Computed values

* CoNiSi4 (R-3m), neutral Co vacancy, 24-atom cell, from the pure elements: LDA (remark: doubtful: it includes the strain energy of another functional's geometry) formation energy 3.34 eV
* GeSi14C (P3m1), neutral Si vacancy (site 6 of 14), 48-atom cell, from the pure elements: LDA (remark: doubtful: it includes the strain energy of another functional's geometry) formation energy 3.56 eV
* Ni6Pt2GeSi3 (Pm, monoclinic), neutral Si vacancy (site 2 of 3), 24-atom supercell, elemental reference states: r²SCAN (remark: doubtful: it includes the strain energy of another functional's geometry) formation energy 2.08 eV
* SrSi2 (R-3m, rhombohedral), neutral Si vacancy, 36-atom cell, Si-rich growth conditions: SevenNet-0 (machine-learned potential) formation energy 1.93 eV
* InSb (P3m1, trigonal), neutral In vacancy, 36-atom cell, Sb-rich growth conditions: LDA (remark: doubtful: it includes the strain energy of another functional's geometry) formation energy 2.92 eV
* ordered Mg0.5Zn0.5O (P3m1, trigonal), neutral Mg vacancy (site 3 of 3), 36-atom supercell, elemental reference states: PET-OMat-S (machine-learned potential) formation energy 8.00 eV
* ordered MoSe0.5Te1.5 (P3m1, trigonal), neutral Mo vacancy (next to 3 Se and 3 Te), 24-atom supercell, elemental reference states: SevenNet-0 (machine-learned potential) (remark: doubtful: it includes the strain energy of another functional's geometry) formation energy 2.25 eV
* CrKRbCsF6 (F-43m, cubic), neutral Rb vacancy, 40-atom supercell, elemental reference states: r²SCAN formation energy 4.47 eV
* MoTiTa2S8 (Pmm2, orthorhombic), neutral Mo antisite on the Ta site (site 2 of 2), 24-atom supercell, elemental reference states: r2SCAN+D3(BJ) formation energy 0.64 eV
* AlGa2ScN4 (P-42m, tetragonal), neutral Al antisite on the Sc site, 32-atom supercell, elemental reference states: revTPSS (remark: doubtful: it includes the strain energy of another functional's geometry) formation energy -0.29 eV
* LaPd5 (P6/mmm), neutral La vacancy, 36-atom cell, Pd-rich: PET-OMat-S (machine-learned potential) formation energy 2.14 eV
* NbTaAg2O6 (R-3, rhombohedral), neutral Ta antisite on the Nb site, 40-atom supercell, elemental reference states: LDA (remark: doubtful: it includes the strain energy of another functional's geometry) formation energy -0.58 eV